Formula & Space group & Method & Remark & Maximum zone-center phonon frequency (no LO-TO splitting) [cm-1] \\
\hline
magnesium strontium sulfide (Mg$_{2}$SrS$_{3}$) & P$\bar{3}$m1 & MACE-MPA-0 (machine-learned potential) & without LO-TO splitting & 353 \\